Simulation summary

Task: estimate the r2SCAN+rVV10 result for Cs3TeI in P21/m.
Answer: calculated energy band gap 1.81 eV

Task: estimate the r²SCAN result for pyrochlore La2Ti2O7 in Fd-3m, cubic.
Answer: ΔEf -3.58 eV atom⁻¹

Q: What does PBE give for NaCl-type LaTe?
A: The ΔEf is -1.59 eV atom⁻¹.
As measured, LaTe (Fm-3m) has a formation enthalpy of -279.2 kJ/mol, or -1.447 eV/atom (298 K, Knudsen effusion mass spectrometry).

Q: What does DD-r2SCANH give for orthorhombic NaVO2(OH)2 in P2_12_12_1, orthorhombic?
A: The difference between the lowest direct and fundamental band gaps (E_dir − Eg) in DD-r2SCANH is 0.00 eV.

Task: estimate the r2SCAN+U, scaled to measurement result for tetragonal SrZnCl4 in I4_1/a, tetragonal (ion: Mn2+).
Answer: r2SCAN+U-derived photon energy of Mn(II) emission 2.35 eV

Task: estimate the r²SCAN result for hexagonal BaSn3O4 in P-62c, hexagonal (remark: no self-trapped carrier was found).
Answer: STH binding energy 0.00 eV

Q: What does r2SCAN+rVV10 give for monoclinic Li8HgCd3Cl16 in Pm, monoclinic?
A: The V/N is 20.8 Å³/atom.

Q: What does PBE give for hexagonal LiRh in P-6m2, hexagonal?
A: The net spin moment is 0.00 Bohr magnetons per atom.

Task: estimate the PBE result for the (111) surface of Heusler YCu2In in Fm-3m.
Answer: surface energy σ 1.23 J m-2

Task: estimate the DFT code (rVV10) result for the ZrF6-pillared Ni(pyrazine)2 framework at a strain of +2%.
Answer: limiting pore aperture 3.17 Å and Xe binding energy 49.0 kJ/mol

Q: What does r²SCAN give for monoclinic ordered Hf0.5Zr0.5O in Cm, monoclinic?
A: The ρ is 9.87 g/cm3, the energy relative to the most stable decomposition products is 29 meV per atom, the cohesive energy of the solid is 7.29 eV atom⁻¹ and the density of states at the Fermi level is 0.02 per eV per atom.

Task: estimate the r²SCAN result for tetragonal TiOs2Be2 in I4/mmm, tetragonal.
Answer: ρ 12.29 g/cm3, energy relative to the most stable decomposition products 238 meV per atom, cohesive energy of the solid 6.00 eV atom⁻¹ and density of states at the Fermi level 0.51 per eV per atom